rhombohedral InBAsBi in R3m, no. 160, fixed InBAsSb cell | r²SCAN | ⟨dNN⟩ 2.263 angstrom | avg. NN distance at the Bi site (3 neighbors) 2.430 angstrom
Ga4AlN5 in R3m, +2.25% shear strain between [1-100] and [0001] | GGA-PBEsol | ⟨dNN⟩ 1.926 angstrom | shortest bond length from Al to its first coordination sphere 1.889 angstrom | longest Al bond length in the first coordination shell 1.925 angstrom
monoclinic Ga₄As₃P in Cm, no. 8, (001) plane strained biaxially by -3%, remaining dimensions unchanged | GGA-PBEsol | ⟨dNN⟩ 2.357 angstrom | shortest bond length from Ga to its first coordination sphere 2.330 angstrom | longest Ga bond length in the first coordination shell 2.408 angstrom
rhombohedral GaSc₂YN₄ in R3m, no. 160, fixed YSc₂InN₄ cell | GGA-PBE | ⟨dNN⟩ 2.305 angstrom | avg. NN distance at the Ga site (6 neighbors) 2.274 angstrom
monoclinic Zn₅Hg₃Se₈ in Pm, no. 6, (001) plane strained biaxially by +2%, remaining dimensions unchanged | GGA-PBE | ⟨dNN⟩ 2.551 angstrom | shortest bond length from Se to its first coordination sphere 2.488 angstrom | longest Se bond length in the first coordination shell 2.721 angstrom
ScTeCl, two-dimensional crystal, fixed GaTeCl cell | r²SCAN | ⟨dNN⟩ 2.441 angstrom | thickness between the outermost atoms 6.455 angstrom
monoclinic WSnO₅ in Cc, no. 9 | r²SCAN (remark: doubtful) | ⟨dNN⟩ 1.873 angstrom
rhombohedral Ti₃La₄O₁₂ in R-3, no. 148, (0001) plane strained biaxially by -2.25%, remaining dimensions unchanged | GGA-PBEsol | ⟨dNN⟩ 1.992 angstrom | shortest bond length from O to its first coordination sphere 1.844 angstrom | longest O bond length in the first coordination shell 2.045 angstrom
orthorhombic PtTiSi in Pnma, no. 62, (001) plane strained biaxially by -4.5%, remaining dimensions unchanged | GGA-PBEsol | ⟨dNN⟩ 2.395 angstrom | shortest bond length from Pt to its first coordination sphere 2.335 angstrom | longest Pt bond length in the first coordination shell 2.962 angstrom
Ag2CuSn in Pmn21, -1.5% biaxial strain in the (001) plane, other dimensions held | r²SCAN | ⟨dNN⟩ 2.798 angstrom | shortest bond length from Ag to its first coordination sphere 2.790 angstrom | longest Ag bond length in the first coordination shell 2.984 angstrom
rhombohedral SnCdMgGeO₆ in R3, no. 146, under uniaxial strain of +2% in the [1-100] direction, other dimensions fixed | GGA-PBEsol | ⟨dNN⟩ 1.982 angstrom | shortest bond length from Cd to its first coordination sphere 2.178 angstrom | longest Cd bond length in the first coordination shell 2.193 angstrom
monoclinic PbGe₅ in P2₁, no. 4, (001) plane strained biaxially by +2%, remaining dimensions unchanged | GGA-PBEsol | ⟨dNN⟩ 2.557 angstrom | shortest bond length from Pb to its first coordination sphere 2.807 angstrom | longest Pb bond length in the first coordination shell 2.869 angstrom
orthorhombic BiNiO3 in Pnma, +3% biaxial strain in the (001) plane, other dimensions held | DFT-LDA | ⟨dNN⟩ 2.040 angstrom | shortest bond length from Bi to its first coordination sphere 2.325 angstrom | longest Bi bond length in the first coordination shell 2.601 angstrom
orthorhombic ZrSi₃O₈ in Fmm2, no. 42, (100) plane strained biaxially by +3%, remaining dimensions unchanged | r²SCAN | ⟨dNN⟩ 1.666 angstrom | shortest bond length from Si to its first coordination sphere 1.631 angstrom | longest Si bond length in the first coordination shell 1.648 angstrom
orthorhombic SnZnPAs in Pmm2, no. 25, under uniaxial strain of +1% in the [010] direction, other dimensions fixed | GGA-PBE | ⟨dNN⟩ 2.477 angstrom | shortest bond length from As to its first coordination sphere 2.485 angstrom | longest As bond length in the first coordination shell 2.649 angstrom
orthorhombic AlGaLi₂O₄ in C222₁, no. 20, (001) plane strained biaxially by +2%, remaining dimensions unchanged | GGA-PBE | ⟨dNN⟩ 1.850 angstrom | shortest bond length from Li to its first coordination sphere 1.986 angstrom | longest Li bond length in the first coordination shell 2.107 angstrom
Sn₃Se₅S, two-dimensional crystal, -1% in-plane biaxial strain | GGA-PBE | ⟨dNN⟩ 2.672 angstrom | thickness between the outermost atoms 3.229 angstrom | shortest bond length from Se to its first coordination sphere 2.715 angstrom | longest Se bond length in the first coordination shell 2.733 angstrom
monoclinic CoRu in C2/m, no. 12, under uniaxial strain of +2.25% in the [010] direction, other dimensions fixed | GGA-PBE | ⟨dNN⟩ 2.547 angstrom | shortest bond length from Co to its first coordination sphere 2.528 angstrom | longest Co bond length in the first coordination shell 2.707 angstrom
La2YAlO6 in C2/m, on the lattice of La2ScAlO6 | r²SCAN | ⟨dNN⟩ 1.988 angstrom | avg. NN distance at the Y site (6 neighbors) 2.159 angstrom
trigonal Te in P3121, at 1.5 GPa | PBE+D3(BJ) (remark: doubtful) | ⟨dNN⟩ 2.939 angstrom | shortest bond length from Te to its first coordination sphere 2.939 angstrom | longest Te bond length in the first coordination shell 2.939 angstrom
rhombohedral perovskite RbGeI₃ | GGA-PBEsol (remark: doubtful: the k-mesh, or the interpolation on it, may be too coarse) | ⟨dNN⟩ 3.096 angstrom | shortest bond length from I to its first coordination sphere 2.851 angstrom | longest I bond length in the first coordination shell 2.966 angstrom
monoclinic Cu₂RhAl in P2/m, no. 10, fixed AlAgCu₂ cell | GGA-PBE | ⟨dNN⟩ 2.691 angstrom | avg. NN distance at the Rh site (12 neighbors) 2.725 angstrom
rhombohedral HfTi₄CN₄ in R3m, no. 160, (0001) plane strained biaxially by -2.25%, remaining dimensions unchanged | DFT-LDA | ⟨dNN⟩ 2.088 angstrom | shortest bond length from C to its first coordination sphere 2.081 angstrom | longest C bond length in the first coordination shell 2.083 angstrom
monoclinic AlIn₂As₃ in Pm, no. 6, under uniaxial strain of +2.4% in the [100] direction, other dimensions fixed | r²SCAN | ⟨dNN⟩ 2.551 angstrom | shortest bond length from In to its first coordination sphere 2.620 angstrom | longest In bond length in the first coordination shell 2.690 angstrom
cubic NbC in Fm-3m, no. 225, fixed VC cell | r²SCAN | ⟨dNN⟩ 2.074 angstrom | avg. NN distance at the Nb site (6 neighbors) 2.074 angstrom
orthorhombic MoW₂NbS₈ in Pmm2, no. 25, (010) plane strained biaxially by +2%, remaining dimensions unchanged | PBE+D3(BJ) | ⟨dNN⟩ 2.422 angstrom | shortest bond length from S to its first coordination sphere 2.412 angstrom | longest S bond length in the first coordination shell 2.469 angstrom
trigonal In₂Zr₄BO in P-3m1, no. 164, fixed Ti₄In₂BO cell | GGA-PBEsol | ⟨dNN⟩ 2.368 angstrom | avg. NN distance at the Zr site (3 neighbors) 2.203 angstrom
rhombohedral InLuPF in R3m, no. 160, fixed LuAgPF cell | GGA-PBE | ⟨dNN⟩ 2.505 angstrom | avg. NN distance at the In site (4 neighbors) 2.679 angstrom
BaSrTi2O6 in P4/mmm, +1.5% biaxial strain in the (001) plane, other dimensions held | DFT-LDA | ⟨dNN⟩ 2.131 angstrom | shortest bond length from Sr to its first coordination sphere 2.760 angstrom | longest Sr bond length in the first coordination shell 2.806 angstrom
CdZnP₂S₆, two-dimensional crystal, +2% in-plane biaxial strain | GGA-PBE | ⟨dNN⟩ 2.188 angstrom | thickness between the outermost atoms 3.285 angstrom | shortest bond length from S to its first coordination sphere 2.060 angstrom | longest S bond length in the first coordination shell 2.060 angstrom
InGaAsSb in R3m, +1.5% biaxial strain in the (0001) plane, other dimensions held | GGA-PBE | ⟨dNN⟩ 2.611 angstrom | shortest bond length from In to its first coordination sphere 2.717 angstrom | longest In bond length in the first coordination shell 2.887 angstrom
cubic ZrN in Fm-3m, no. 225, fixed TiN cell | GGA-PBEsol | ⟨dNN⟩ 2.102 angstrom | avg. NN distance at the Zr site (6 neighbors) 2.102 angstrom